Relaxed structures from a DFT study of PH3 adsorbed on fluorinated rutile GeO2(110), with 5.6 terminal F and 5.6 bridging F per nm²

They can include metastable forms and reference structures, such as a clean host or a free molecule. Learned potentials proposed many of the starting structures, and made any amorphous part.

A slab (F24Ge48H3O84P), relaxed in r2SCAN+rVV10 with the first 78 atoms held:
160
Lattice="10.6193 0 0 3.3333 10.0826 0 0 0 30" pbc="T T F"
F 0.001 0 5
F 2.326 1.68 5
F 4.652 3.361 5
F 6.977 5.042 5
F 9.302 6.722 5
F 11.627 8.402 5
F 6.473 0.841 5.663
F 8.798 2.521 5.663
F 11.123 4.201 5.662
F 2.83 5.882 5.662
F 5.155 7.562 5.662
F 7.481 9.243 5.663
Ge 0 0.001 6.717
Ge 2.326 1.681 6.717
Ge 4.651 3.361 6.717
Ge 6.977 5.042 6.717
Ge 9.302 6.722 6.717
Ge 11.627 8.403 6.717
O 8.725 0.173 6.83
O 4.22 1.508 6.831
O 11.05 1.853 6.83
O 6.546 3.189 6.831
O 2.756 3.534 6.83
O 8.871 4.869 6.831
O 5.082 5.214 6.83
O 11.197 6.55 6.83
O 7.407 6.895 6.83
O 2.903 8.23 6.83
O 9.733 8.575 6.83
O 5.228 9.91 6.83
Ge 5.31 0.001 6.934
Ge 7.635 1.681 6.933
Ge 9.961 3.361 6.933
Ge 1.667 5.042 6.933
Ge 3.992 6.722 6.933
Ge 6.318 8.403 6.933
O 6.473 0.841 8.081
O 8.798 2.521 8.082
O 11.123 4.201 8.081
O 2.829 5.882 8.081
O 5.155 7.562 8.081
O 7.48 9.243 8.081
O 0.001 0 8.687
O 2.326 1.681 8.687
O 4.651 3.361 8.687
O 6.977 5.042 8.687
O 9.302 6.722 8.687
O 11.628 8.402 8.687
Ge 1.163 0.841 9.883
Ge 3.489 2.521 9.883
Ge 5.814 4.201 9.883
Ge 8.139 5.882 9.883
Ge 10.465 7.562 9.883
Ge 12.79 9.243 9.883
O 8.341 0.704 9.957
Ge 6.473 0.841 10.008
O 4.604 0.977 9.957
O 10.666 2.385 9.957
Ge 8.798 2.521 10.009
O 6.93 2.657 9.957
O 2.373 4.065 9.957
Ge 11.123 4.201 10.009
O 9.255 4.338 9.958
O 4.698 5.745 9.957
Ge 2.83 5.882 10.008
O 11.581 6.018 9.957
O 7.023 7.426 9.957
Ge 5.155 7.562 10.008
O 3.287 7.699 9.958
O 9.349 9.106 9.957
Ge 7.481 9.243 10.008
O 5.612 9.379 9.957
O 0 0.001 11.112
O 2.326 1.681 11.112
O 4.651 3.361 11.112
O 6.976 5.042 11.112
O 9.302 6.722 11.112
O 11.627 8.403 11.112
O 6.472 0.841 11.885
O 8.798 2.522 11.885
O 11.123 4.202 11.885
O 2.83 5.882 11.885
O 5.155 7.562 11.885
O 7.48 9.243 11.884
Ge -0.001 0 12.989
O 8.75 0.137 13.038
O 4.194 1.545 13.04
Ge 2.325 1.681 12.987
O 11.076 1.817 13.04
O 6.519 3.225 13.04
Ge 4.651 3.361 12.988
O 2.783 3.498 13.04
O 8.845 4.905 13.04
Ge 6.976 5.042 12.988
O 5.108 5.178 13.04
O 11.17 6.586 13.041
Ge 9.302 6.722 12.987
O 7.434 6.858 13.04
O 2.876 8.266 13.039
Ge 11.628 8.403 12.989
O 9.759 8.539 13.04
O 5.202 9.947 13.041
Ge 5.31 0 13.112
Ge 7.635 1.681 13.112
Ge 9.961 3.361 13.112
Ge 1.667 5.042 13.113
Ge 3.992 6.722 13.112
Ge 6.317 8.403 13.112
O 6.473 0.84 14.309
O 8.798 2.52 14.309
O 11.123 4.201 14.309
O 2.83 5.882 14.31
O 5.155 7.562 14.309
O 7.481 9.242 14.307
O 10.615 0 14.915
O 2.325 1.683 14.913
O 4.651 3.362 14.915
O 6.976 5.042 14.915
O 9.302 6.723 14.914
O 11.629 8.406 14.916
Ge 1.163 0.84 16.056
Ge 3.488 2.522 16.061
Ge 5.813 4.203 16.061
Ge 8.139 5.883 16.062
Ge 10.465 7.562 16.06
Ge 12.789 9.244 16.074
O 8.366 0.67 16.177
O 4.576 1.014 16.164
O 10.691 2.351 16.168
O 6.904 2.694 16.167
O 2.399 4.029 16.168
O 9.228 4.375 16.168
O 4.724 5.711 16.169
O 11.554 6.051 16.165
O 7.05 7.389 16.168
O 3.26 7.736 16.171
O 9.373 9.073 16.168
O 5.589 9.414 16.161
Ge 6.47 0.842 16.275
Ge 8.798 2.522 16.275
Ge 11.123 4.201 16.277
Ge 2.829 5.882 16.279
Ge 5.155 7.564 16.278
Ge 7.48 9.243 16.276
F 0.019 0.007 17.329
F 2.327 1.682 17.332
F 4.653 3.362 17.334
F 6.975 5.041 17.334
F 9.3 6.721 17.333
F 11.616 8.391 17.332
F 6.459 0.852 17.995
F 8.794 2.528 17.998
F 11.122 4.199 17.996
F 2.828 5.88 17.997
F 5.156 7.566 17.996
F 7.479 9.246 17.995
P 8.988 0.151 20.107
H 7.842 0.894 20.47
H 9.905 1.174 20.451
H 12.433 9.561 21.35

A slab (F24Ge48H3O84P), relaxed in r2SCAN+rVV10 with the first 78 atoms held:
160
Lattice="10.6193 0 0 3.3333 10.0826 0 0 0 30" pbc="T T F"
F 0.001 0 5
F 2.326 1.68 5
F 4.652 3.361 5
F 6.977 5.042 5
F 9.302 6.722 5
F 11.627 8.402 5
F 6.473 0.841 5.663
F 8.798 2.521 5.663
F 11.123 4.201 5.662
F 2.83 5.882 5.662
F 5.155 7.562 5.662
F 7.481 9.243 5.663
Ge 0 0.001 6.717
Ge 2.326 1.681 6.717
Ge 4.651 3.361 6.717
Ge 6.977 5.042 6.717
Ge 9.302 6.722 6.717
Ge 11.627 8.403 6.717
O 8.725 0.173 6.83
O 4.22 1.508 6.831
O 11.05 1.853 6.83
O 6.546 3.189 6.831
O 2.756 3.534 6.83
O 8.871 4.869 6.831
O 5.082 5.214 6.83
O 11.197 6.55 6.83
O 7.407 6.895 6.83
O 2.903 8.23 6.83
O 9.733 8.575 6.83
O 5.228 9.91 6.83
Ge 5.31 0.001 6.934
Ge 7.635 1.681 6.933
Ge 9.961 3.361 6.933
Ge 1.667 5.042 6.933
Ge 3.992 6.722 6.933
Ge 6.318 8.403 6.933
O 6.473 0.841 8.081
O 8.798 2.521 8.082
O 11.123 4.201 8.081
O 2.829 5.882 8.081
O 5.155 7.562 8.081
O 7.48 9.243 8.081
O 0.001 0 8.687
O 2.326 1.681 8.687
O 4.651 3.361 8.687
O 6.977 5.042 8.687
O 9.302 6.722 8.687
O 11.628 8.402 8.687
Ge 1.163 0.841 9.883
Ge 3.489 2.521 9.883
Ge 5.814 4.201 9.883
Ge 8.139 5.882 9.883
Ge 10.465 7.562 9.883
Ge 12.79 9.243 9.883
O 8.341 0.704 9.957
Ge 6.473 0.841 10.008
O 4.604 0.977 9.957
O 10.666 2.385 9.957
Ge 8.798 2.521 10.009
O 6.93 2.657 9.957
O 2.373 4.065 9.957
Ge 11.123 4.201 10.009
O 9.255 4.338 9.958
O 4.698 5.745 9.957
Ge 2.83 5.882 10.008
O 11.581 6.018 9.957
O 7.023 7.426 9.957
Ge 5.155 7.562 10.008
O 3.287 7.699 9.958
O 9.349 9.106 9.957
Ge 7.481 9.243 10.008
O 5.612 9.379 9.957
O 0 0.001 11.112
O 2.326 1.681 11.112
O 4.651 3.361 11.112
O 6.976 5.042 11.112
O 9.302 6.722 11.112
O 11.627 8.403 11.112
O 6.473 0.84 11.885
O 8.798 2.52 11.885
O 11.124 4.201 11.885
O 2.83 5.882 11.884
O 5.155 7.562 11.885
O 7.481 9.243 11.885
Ge 0 0 12.988
O 8.751 0.137 13.041
O 4.194 1.544 13.04
Ge 2.326 1.681 12.988
O 11.077 1.817 13.04
O 6.52 3.225 13.039
Ge 4.651 3.361 12.987
O 2.783 3.497 13.04
O 8.846 4.904 13.037
Ge 6.978 5.042 12.989
O 5.109 5.178 13.041
O 11.17 6.586 13.04
Ge 9.302 6.721 12.989
O 7.434 6.858 13.039
O 2.877 8.266 13.04
Ge 11.627 8.402 12.987
O 9.759 8.538 13.041
O 5.202 9.947 13.04
Ge 5.31 0 13.113
Ge 7.635 1.681 13.112
Ge 9.961 3.361 13.112
Ge 1.667 5.042 13.112
Ge 3.993 6.722 13.112
Ge 6.318 8.402 13.112
O 6.473 0.841 14.308
O 8.798 2.521 14.309
O 11.123 4.201 14.309
O 2.829 5.883 14.308
O 5.155 7.563 14.309
O 7.48 9.242 14.309
O 0.001 0 14.915
O 2.326 1.68 14.915
O 4.652 3.359 14.913
O 6.981 5.042 14.915
O 9.301 6.719 14.915
O 11.628 8.402 14.915
Ge 1.163 0.839 16.061
Ge 3.489 2.52 16.061
Ge 5.813 4.202 16.056
Ge 8.14 5.881 16.074
Ge 10.464 7.562 16.06
Ge 12.791 9.242 16.062
O 8.368 0.668 16.169
O 4.578 1.013 16.169
O 10.692 2.348 16.167
O 6.905 2.691 16.167
O 2.4 4.027 16.164
O 9.23 4.373 16.175
O 4.721 5.71 16.162
O 11.556 6.052 16.167
O 7.05 7.389 16.171
O 3.26 7.735 16.169
O 9.375 9.074 16.165
O 5.587 9.414 16.169
Ge 6.473 0.841 16.277
Ge 8.798 2.52 16.275
Ge 11.125 4.201 16.275
Ge 2.83 5.881 16.276
Ge 5.155 7.561 16.278
Ge 7.481 9.242 16.279
F 0.002 0.001 17.335
F 2.324 1.68 17.334
F 4.65 3.36 17.332
F 6.958 5.035 17.329
F 9.313 6.733 17.332
F 11.629 8.403 17.333
F 6.474 0.843 17.996
F 8.801 2.517 17.998
F 11.135 4.191 17.994
F 2.83 5.879 17.995
F 5.155 7.558 17.996
F 7.482 9.243 17.997
P 8.596 4.917 20.116
H 7.662 3.92 20.489
H 9.731 4.155 20.47
H 8.518 5.605 21.352

A slab (F24Ge48H3O84P), relaxed in r2SCAN+rVV10 with the first 78 atoms held:
160
Lattice="10.6193 0 0 3.3333 10.0826 0 0 0 30" pbc="T T F"
F 0.001 0 5
F 2.326 1.68 5
F 4.652 3.361 5
F 6.977 5.042 5
F 9.302 6.722 5
F 11.627 8.402 5
F 6.473 0.841 5.663
F 8.798 2.521 5.663
F 11.123 4.201 5.662
F 2.83 5.882 5.662
F 5.155 7.562 5.662
F 7.481 9.243 5.663
Ge 0 0.001 6.717
Ge 2.326 1.681 6.717
Ge 4.651 3.361 6.717
Ge 6.977 5.042 6.717
Ge 9.302 6.722 6.717
Ge 11.627 8.403 6.717
O 8.725 0.173 6.83
O 4.22 1.508 6.831
O 11.05 1.853 6.83
O 6.546 3.189 6.831
O 2.756 3.534 6.83
O 8.871 4.869 6.831
O 5.082 5.214 6.83
O 11.197 6.55 6.83
O 7.407 6.895 6.83
O 2.903 8.23 6.83
O 9.733 8.575 6.83
O 5.228 9.91 6.83
Ge 5.31 0.001 6.934
Ge 7.635 1.681 6.933
Ge 9.961 3.361 6.933
Ge 1.667 5.042 6.933
Ge 3.992 6.722 6.933
Ge 6.318 8.403 6.933
O 6.473 0.841 8.081
O 8.798 2.521 8.082
O 11.123 4.201 8.081
O 2.829 5.882 8.081
O 5.155 7.562 8.081
O 7.48 9.243 8.081
O 0.001 0 8.687
O 2.326 1.681 8.687
O 4.651 3.361 8.687
O 6.977 5.042 8.687
O 9.302 6.722 8.687
O 11.628 8.402 8.687
Ge 1.163 0.841 9.883
Ge 3.489 2.521 9.883
Ge 5.814 4.201 9.883
Ge 8.139 5.882 9.883
Ge 10.465 7.562 9.883
Ge 12.79 9.243 9.883
O 8.341 0.704 9.957
Ge 6.473 0.841 10.008
O 4.604 0.977 9.957
O 10.666 2.385 9.957
Ge 8.798 2.521 10.009
O 6.93 2.657 9.957
O 2.373 4.065 9.957
Ge 11.123 4.201 10.009
O 9.255 4.338 9.958
O 4.698 5.745 9.957
Ge 2.83 5.882 10.008
O 11.581 6.018 9.957
O 7.023 7.426 9.957
Ge 5.155 7.562 10.008
O 3.287 7.699 9.958
O 9.349 9.106 9.957
Ge 7.481 9.243 10.008
O 5.612 9.379 9.957
O 0 0.001 11.112
O 2.326 1.681 11.112
O 4.651 3.361 11.112
O 6.976 5.042 11.112
O 9.302 6.722 11.112
O 11.627 8.403 11.112
O 6.473 0.84 11.885
O 8.798 2.52 11.885
O 11.124 4.201 11.885
O 2.83 5.882 11.884
O 5.155 7.562 11.885
O 7.481 9.243 11.885
Ge 0 0 12.988
O 8.751 0.137 13.041
O 4.194 1.544 13.039
Ge 2.326 1.681 12.988
O 11.077 1.817 13.04
O 6.52 3.225 13.039
Ge 4.651 3.361 12.987
O 2.783 3.497 13.04
O 8.846 4.905 13.038
Ge 6.977 5.042 12.989
O 5.109 5.178 13.041
O 11.17 6.586 13.04
Ge 9.302 6.721 12.989
O 7.434 6.858 13.039
O 2.876 8.266 13.039
Ge 11.627 8.402 12.987
O 9.759 8.538 13.041
O 5.202 9.947 13.04
Ge 5.31 0 13.113
Ge 7.635 1.681 13.112
Ge 9.961 3.361 13.112
Ge 1.667 5.042 13.112
Ge 3.993 6.722 13.112
Ge 6.318 8.402 13.112
O 6.473 0.841 14.308
O 8.798 2.522 14.309
O 11.122 4.202 14.309
O 2.829 5.883 14.308
O 5.155 7.563 14.309
O 7.48 9.242 14.309
O 0.001 0 14.915
O 2.326 1.679 14.915
O 4.652 3.359 14.913
O 6.981 5.042 14.915
O 9.301 6.718 14.916
O 11.628 8.402 14.914
Ge 1.164 0.839 16.061
Ge 3.489 2.52 16.061
Ge 5.813 4.202 16.056
Ge 8.141 5.881 16.074
Ge 10.464 7.562 16.06
Ge 12.791 9.242 16.062
O 8.368 0.667 16.169
O 4.578 1.013 16.168
O 10.692 2.348 16.167
O 6.906 2.691 16.168
O 2.401 4.027 16.164
O 9.23 4.372 16.177
O 4.721 5.71 16.162
O 11.556 6.052 16.168
O 7.05 7.389 16.171
O 3.26 7.735 16.168
O 9.375 9.073 16.165
O 5.587 9.414 16.169
Ge 6.473 0.84 16.277
Ge 8.798 2.52 16.276
Ge 11.126 4.2 16.275
Ge 2.83 5.881 16.276
Ge 5.155 7.561 16.278
Ge 7.481 9.242 16.279
F 0.002 0.001 17.334
F 2.324 1.68 17.334
F 4.65 3.36 17.332
F 6.958 5.035 17.329
F 9.313 6.734 17.332
F 11.629 8.403 17.333
F 6.474 0.842 17.996
F 8.802 2.515 17.998
F 11.137 4.19 17.995
F 2.831 5.878 17.995
F 5.154 7.559 17.996
F 7.482 9.244 17.997
P 8.607 4.897 20.107
H 7.701 3.866 20.457
H 9.761 4.168 20.476
H 8.487 5.576 21.346

A slab (F24Ge48H3O84P), relaxed in r2SCAN+rVV10 with the first 78 atoms held:
160
Lattice="10.6193 0 0 3.3333 10.0826 0 0 0 30" pbc="T T F"
F 0.001 0 5
F 2.326 1.68 5
F 4.652 3.361 5
F 6.977 5.042 5
F 9.302 6.722 5
F 11.627 8.402 5
F 6.473 0.841 5.663
F 8.798 2.521 5.663
F 11.123 4.201 5.662
F 2.83 5.882 5.662
F 5.155 7.562 5.662
F 7.481 9.243 5.663
Ge 0 0.001 6.717
Ge 2.326 1.681 6.717
Ge 4.651 3.361 6.717
Ge 6.977 5.042 6.717
Ge 9.302 6.722 6.717
Ge 11.627 8.403 6.717
O 8.725 0.173 6.83
O 4.22 1.508 6.831
O 11.05 1.853 6.83
O 6.546 3.189 6.831
O 2.756 3.534 6.83
O 8.871 4.869 6.831
O 5.082 5.214 6.83
O 11.197 6.55 6.83
O 7.407 6.895 6.83
O 2.903 8.23 6.83
O 9.733 8.575 6.83
O 5.228 9.91 6.83
Ge 5.31 0.001 6.934
Ge 7.635 1.681 6.933
Ge 9.961 3.361 6.933
Ge 1.667 5.042 6.933
Ge 3.992 6.722 6.933
Ge 6.318 8.403 6.933
O 6.473 0.841 8.081
O 8.798 2.521 8.082
O 11.123 4.201 8.081
O 2.829 5.882 8.081
O 5.155 7.562 8.081
O 7.48 9.243 8.081
O 0.001 0 8.687
O 2.326 1.681 8.687
O 4.651 3.361 8.687
O 6.977 5.042 8.687
O 9.302 6.722 8.687
O 11.628 8.402 8.687
Ge 1.163 0.841 9.883
Ge 3.489 2.521 9.883
Ge 5.814 4.201 9.883
Ge 8.139 5.882 9.883
Ge 10.465 7.562 9.883
Ge 12.79 9.243 9.883
O 8.341 0.704 9.957
Ge 6.473 0.841 10.008
O 4.604 0.977 9.957
O 10.666 2.385 9.957
Ge 8.798 2.521 10.009
O 6.93 2.657 9.957
O 2.373 4.065 9.957
Ge 11.123 4.201 10.009
O 9.255 4.338 9.958
O 4.698 5.745 9.957
Ge 2.83 5.882 10.008
O 11.581 6.018 9.957
O 7.023 7.426 9.957
Ge 5.155 7.562 10.008
O 3.287 7.699 9.958
O 9.349 9.106 9.957
Ge 7.481 9.243 10.008
O 5.612 9.379 9.957
O 0 0.001 11.112
O 2.326 1.681 11.112
O 4.651 3.361 11.112
O 6.976 5.042 11.112
O 9.302 6.722 11.112
O 11.627 8.403 11.112
O 6.473 0.84 11.885
O 8.798 2.521 11.885
O 11.123 4.201 11.885
O 2.829 5.882 11.885
O 5.155 7.563 11.885
O 7.481 9.243 11.885
Ge 0 0.001 12.987
O 8.751 0.137 13.04
O 4.194 1.545 13.041
Ge 2.326 1.681 12.987
O 11.077 1.817 13.04
O 6.519 3.225 13.039
Ge 4.652 3.362 12.989
O 2.783 3.498 13.04
O 8.844 4.905 13.041
Ge 6.975 5.041 12.989
O 5.107 5.178 13.038
O 11.17 6.586 13.04
Ge 9.302 6.722 12.987
O 7.433 6.858 13.039
O 2.876 8.267 13.04
Ge 11.627 8.403 12.987
O 9.759 8.539 13.039
O 5.202 9.947 13.04
Ge 5.31 0.001 13.113
Ge 7.635 1.681 13.113
Ge 9.96 3.361 13.113
Ge 1.667 5.041 13.112
Ge 3.992 6.722 13.111
Ge 6.318 8.402 13.112
O 6.473 0.841 14.309
O 8.797 2.521 14.309
O 11.124 4.201 14.308
O 2.831 5.882 14.309
O 5.155 7.562 14.309
O 7.48 9.242 14.308
O 0 0.001 14.915
O 2.325 1.682 14.914
O 4.652 3.365 14.916
O 6.972 5.041 14.915
O 9.301 6.724 14.913
O 11.627 8.404 14.915
Ge 1.163 0.842 16.062
Ge 3.489 2.521 16.06
Ge 5.812 4.202 16.074
Ge 8.14 5.881 16.056
Ge 10.464 7.563 16.061
Ge 12.789 9.244 16.061
O 8.367 0.669 16.169
O 4.578 1.01 16.165
O 10.693 2.348 16.168
O 6.903 2.694 16.171
O 2.397 4.032 16.168
O 9.232 4.373 16.162
O 4.723 5.711 16.176
O 11.553 6.056 16.164
O 7.047 7.392 16.168
O 3.261 7.736 16.166
O 9.375 9.07 16.168
O 5.585 9.416 16.168
Ge 6.472 0.841 16.279
Ge 8.798 2.522 16.278
Ge 11.123 4.202 16.276
Ge 2.827 5.883 16.275
Ge 5.155 7.564 16.275
Ge 7.48 9.243 16.277
F -0.001 0 17.334
F 2.324 1.68 17.333
F 4.64 3.35 17.332
F 6.995 5.048 17.329
F 9.303 6.723 17.331
F 11.629 8.403 17.334
F 6.471 0.839 17.997
F 8.799 2.524 17.996
F 11.122 4.205 17.995
F 2.816 5.893 17.995
F 5.151 7.569 17.998
F 7.479 9.24 17.996
P 5.348 5.196 20.108
H 6.264 6.222 20.445
H 4.203 5.936 20.478
H 5.471 4.524 21.35

A slab (F24Ge48H3O84P), relaxed in r2SCAN+rVV10 with the first 78 atoms held:
160
Lattice="10.6193 0 0 3.3333 10.0826 0 0 0 30" pbc="T T F"
F 0.001 0 5
F 2.326 1.68 5
F 4.652 3.361 5
F 6.977 5.042 5
F 9.302 6.722 5
F 11.627 8.402 5
F 6.473 0.841 5.663
F 8.798 2.521 5.663
F 11.123 4.201 5.662
F 2.83 5.882 5.662
F 5.155 7.562 5.662
F 7.481 9.243 5.663
Ge 0 0.001 6.717
Ge 2.326 1.681 6.717
Ge 4.651 3.361 6.717
Ge 6.977 5.042 6.717
Ge 9.302 6.722 6.717
Ge 11.627 8.403 6.717
O 8.725 0.173 6.83
O 4.22 1.508 6.831
O 11.05 1.853 6.83
O 6.546 3.189 6.831
O 2.756 3.534 6.83
O 8.871 4.869 6.831
O 5.082 5.214 6.83
O 11.197 6.55 6.83
O 7.407 6.895 6.83
O 2.903 8.23 6.83
O 9.733 8.575 6.83
O 5.228 9.91 6.83
Ge 5.31 0.001 6.934
Ge 7.635 1.681 6.933
Ge 9.961 3.361 6.933
Ge 1.667 5.042 6.933
Ge 3.992 6.722 6.933
Ge 6.318 8.403 6.933
O 6.473 0.841 8.081
O 8.798 2.521 8.082
O 11.123 4.201 8.081
O 2.829 5.882 8.081
O 5.155 7.562 8.081
O 7.48 9.243 8.081
O 0.001 0 8.687
O 2.326 1.681 8.687
O 4.651 3.361 8.687
O 6.977 5.042 8.687
O 9.302 6.722 8.687
O 11.628 8.402 8.687
Ge 1.163 0.841 9.883
Ge 3.489 2.521 9.883
Ge 5.814 4.201 9.883
Ge 8.139 5.882 9.883
Ge 10.465 7.562 9.883
Ge 12.79 9.243 9.883
O 8.341 0.704 9.957
Ge 6.473 0.841 10.008
O 4.604 0.977 9.957
O 10.666 2.385 9.957
Ge 8.798 2.521 10.009
O 6.93 2.657 9.957
O 2.373 4.065 9.957
Ge 11.123 4.201 10.009
O 9.255 4.338 9.958
O 4.698 5.745 9.957
Ge 2.83 5.882 10.008
O 11.581 6.018 9.957
O 7.023 7.426 9.957
Ge 5.155 7.562 10.008
O 3.287 7.699 9.958
O 9.349 9.106 9.957
Ge 7.481 9.243 10.008
O 5.612 9.379 9.957
O 0 0.001 11.112
O 2.326 1.681 11.112
O 4.651 3.361 11.112
O 6.976 5.042 11.112
O 9.302 6.722 11.112
O 11.627 8.403 11.112
O 6.458 0.828 11.892
O 8.791 2.515 11.877
O 11.139 4.212 11.885
O 2.838 5.887 11.901
O 5.157 7.561 11.903
O 7.481 9.24 11.905
Ge 0.001 -0.001 12.986
Ge 2.327 1.68 12.988
Ge 4.651 3.36 12.992
Ge 9.972 3.368 13.042
Ge 6.976 5.04 12.984
Ge 9.303 6.722 12.985
Ge 11.629 8.402 12.99
O 8.748 0.142 13.064
O 4.194 1.544 13.077
Ge 7.609 1.661 13.077
O 11.072 1.825 13.058
O 6.523 3.219 13.061
O 2.779 3.501 13.074
O 8.851 4.897 13.056
Ge 1.686 5.054 13.115
O 5.111 5.175 13.08
O 11.173 6.581 13.071
Ge 3.998 6.726 13.134
O 7.437 6.852 13.082
O 2.877 8.269 13.076
Ge 6.318 8.402 13.127
O 9.761 8.537 13.081
O 5.199 9.95 13.076
Ge 8.637 10.077 13.144
O 8.802 2.53 14.271
O 11.104 4.191 14.32
O 5.156 7.562 14.348
O 6.489 0.853 14.353
O 2.824 5.879 14.355
O 7.479 9.242 14.351
O 10.605 0.027 14.963
O 2.308 1.698 14.963
O 4.659 3.351 14.964
O 7.001 5.006 14.964
O 9.319 6.69 14.964
O 11.631 8.408 14.96
Ge 1.182 0.814 16.111
Ge 3.495 2.508 16.106
Ge 8.795 2.511 16.067
Ge 5.803 4.212 16.113
Ge 8.118 5.903 16.099
Ge 10.464 7.572 16.096
Ge 12.807 9.227 16.111
O 4.589 1.008 16.239
Ge 11.131 4.196 16.197
O 4.718 5.709 16.231
O 7.047 7.394 16.215
O 3.264 7.724 16.233
O 9.38 9.076 16.229
O 5.595 9.405 16.222
O 8.392 0.698 16.308
Ge 6.471 0.835 16.349
O 10.666 2.357 16.325
O 6.945 2.702 16.317
O 2.373 4.023 16.261
Ge 2.833 5.881 16.325
O 11.54 6.026 16.27
Ge 5.157 7.56 16.313
Ge 7.484 9.241 16.313
O 9.235 4.344 16.363
F 2.333 1.677 17.413
F 4.636 3.355 17.408
F 6.979 5.061 17.425
F 9.303 6.74 17.422
F 11.622 8.388 17.405
F 3.353 10.071 17.416
F 5.162 7.554 18.046
F 7.491 9.229 18.046
F 6.504 0.851 18.088
F 2.81 5.868 18.067
F 11.167 4.16 18.169
F 9.365 2.947 18.993
H 9.677 5.453 19.177
P 9.995 4.194 19.676
H 11.23 4.059 20.305
H 9.138 4.133 20.794
